Calculated properties

cadmium zinc sulfide (Cd2ZnS3) in Imm2
functional: hybrid DFT (HSE06)
calculated band gap: 2.35 eV

cesium silver sulfide (CsAg5S3) in Pmma
functional: DFT (r2SCAN)
calculated band gap: 0.36 eV

calcium monoaluminate in P2_1/c
functional: hybrid DFT (HSE06)
calculated band gap: 6.26 eV

sodium chromate(VI) in Cmcm
functional: hybrid DFT (HSE06)
calculated band gap: 4.28 eV

Y3Sc2Al3O12 garnet
functional: hybrid DFT (HSE06)
calculated band gap: 6.14 eV
experiment: band gap = 6.0 eV (garnet, 298 K)

thallium neodymium telluride (TlNdTe4) in P4/nbm
functional: hybrid DFT (HSE06)
remark: 4f levels left out
calculated band gap: 0.59 eV

scandium magnesium nitride (Sc6Mg2N) in Fm-3m
functional: DFT (r2SCAN)
calculated band gap: 0.00 eV

ordered CdSe0.75S0.25 in Pmn2_1
functional: hybrid DFT (HSE06)
calculated band gap: 1.72 eV

intermetallic Ca4MgPb3 in I4/mcm
functional: DFT (r2SCAN)
calculated band gap: 0.00 eV

MgSn2O5 in Cmcm
functional: hybrid DFT (HSE06)
calculated band gap: 3.67 eV

Mg6SeS5 in C2/m
functional: DFT (r2SCAN)
calculated band gap: 3.23 eV

RbAg2AsS4 in I222
functional: r2SCAN+rVV10
calculated band gap: 0.93 eV